Calculated properties

Within mBEEF, MgLa3Al2 (P4/mmm) is found to have a density of states within about 0.2 eV of the Fermi level of 0.627 states/eV per atom.

Within HSE06, the (0001) surface of Cu3In (P63/mmc) (4.3 Å film) is found to have a density of states within about 0.2 eV of the Fermi level of 0.160 states/eV per atom.

A (110)-oriented surface of RuCoNi (I4mm) (10.8 Å film) was studied in LDA, where its density of states within about 0.2 eV of the Fermi level equals 1.730 states/eV per atom, its spin polarisation near the Fermi level equals -13.58 % and its largest spin moment on one atom equals 1.566 μB.

Within HISS, a (101)-oriented surface of Zr2Sn (I4/mcm) (6.6 Å film) is found to have a density of states within about 0.2 eV of the Fermi level of 0.726 states/eV per atom.

A (100)-oriented surface of BaVN3 (Cmcm) (8.5 Å film) was studied in PBEsol, where its density of states within about 0.2 eV of the Fermi level equals 0.417 states/eV per atom and its spin polarisation near the Fermi level equals 21.92 %.

Within r2SCAN, a (10-10)-oriented surface of Sc3RuGa2Al3 (P-62m) (11.4 Å film) is found to have a density of states within about 0.2 eV of the Fermi level of 0.655 states/eV per atom.

Within PBEsol, a (001)-oriented surface of Hf4NbN5 (I4/m) (6.7 Å film) (remark: doubtful) is found to have a density of states within about 0.2 eV of the Fermi level of 0.268 states/eV per atom.

Within r2SCAN, the (010) surface of Ca2RuSi2 (C2/m) (6.4 Å film) is found to have a density of states within about 0.2 eV of the Fermi level of 0.468 states/eV per atom.

The (100) surface of NiAu5 (C2/m) (8.7 Å film) was studied in HSE06, where its density of states within about 0.2 eV of the Fermi level equals 0.374 states/eV per atom.

Within r2SCAN, a (010)-oriented surface of Ti5FeN6 (C2/m) (13.4 Å film) (remark: not the ground state) is found to have a density of states within about 0.2 eV of the Fermi level of 0.335 states/eV per atom, a spin polarisation near the Fermi level of -0.31 % and a largest spin moment on one atom of 3.415 μB.

Within TASK, the (10-11) surface of LaY4 (R-3m) (9.2 Å film) is found to have a density of states within about 0.2 eV of the Fermi level of 1.548 states/eV per atom.

Within HISS, a (010)-oriented surface of EuIrSn2 (Cmcm) (16.5 Å film) is found to have a density of states within about 0.2 eV of the Fermi level of 0.331 states/eV per atom, a spin polarisation near the Fermi level of 3.67 % and a largest spin moment on one atom of 6.993 μB.

A (100)-oriented surface of W4Mn (I4/m) (6.9 Å film) was studied in HISS, where its density of states within about 0.2 eV of the Fermi level equals 0.490 states/eV per atom, its spin polarisation near the Fermi level equals 6.29 % and its largest spin moment on one atom equals 4.228 μB.

Within HSE06, a (110)-oriented surface of Fe4CoSi (P4/mmm) (7.9 Å film) is found to have a density of states within about 0.2 eV of the Fermi level of 0.233 states/eV per atom, a spin polarisation near the Fermi level of 1.42 % and a largest spin moment on one atom of 3.244 μB.

The (100) surface of Y2Ge5 (Pmmn) (7.8 Å film) was studied in HSE06 (remark: doubtful), where its density of states within about 0.2 eV of the Fermi level equals 0.233 states/eV per atom.

Within r2SCAN+rVV10, a (11-20)-oriented surface of CoNi2Cu (R-3m) (7.4 Å film) is found to have a density of states within about 0.2 eV of the Fermi level of 0.784 states/eV per atom, a spin polarisation near the Fermi level of -59.86 % and a largest spin moment on one atom of 2.117 μB.